Calculated properties

With HSE06, we obtain for Cr at the Si position ($\mathrm{Cr_{Si}}$) in wurtzstannite Cu$_2$ZnSiSe$_4$ (1 in 4) a substitution energy E$_{sub}$ of 0.84 eV.

Calculations on tetragonal BeZn$_4$S$_5$ (beryllium zinc sulfide) [#119] with r2SCAN yield an a-axis length of 3.726 angstrom and a cell length c of 26.63 angstrom.